First-principles data

formula, symmetry, system, functional, energy relative to the unstrained cell [meV/atom], "uniaxial stress, positive in tension [GPa]"
InAuAl2P4, Pmm2, -2.4% uniaxial strain along [010], GFN1-xTB (tight binding), 2.017, -1.254